Computed values

| Crystal | System | Functional | Remark | Energy difference from the polar Pca2_1 phase, E − E(Pca2_1) [meV per formula unit] |
|---|---|---|---|---|
| antipolar orthorhombic (Pbca) Hf0.25Zr0.75O2 doped with 6.25 cat.% La, charge-compensated by oxygen vacancies on 1.56% of the O sites | fully relaxed Zr23Hf7La2O63 supercell, one special quasi-random structure | r²SCAN+rVV10 | not checked against measurements | -8.4 |
| antipolar Pbca polymorph of Hf0.5Zr0.5O2 containing 12.5% yttrium in its cation sublattice and 6.25% fluorine in its anion sublattice | fully relaxed Hf14Zr14Y4O60F4 supercell, one special quasi-random structure | DFT-LDA | not checked against measurements | -11.9 |
| antipolar Pbca polymorph of Hf0.5Zr0.5O2 containing 6.25% scandium in its cation sublattice and 3.12% chlorine in its anion sublattice | fully relaxed Hf15Zr15Sc2O62Cl2 supercell, one special quasi-random structure | r²SCAN | not checked against measurements | -14.1 |
| charge-compensated Mg-doped tetragonal Hf0.75Zr0.25O2 (P42/nmc) with Mg on 3.12% of cation sites and vacancies on 1.56% of O sites | fully relaxed Hf23Zr8MgO63 supercell, one special quasi-random structure | DFT-LDA | the same calculation in r2SCAN+rVV10 missed its lab check | 33.8 |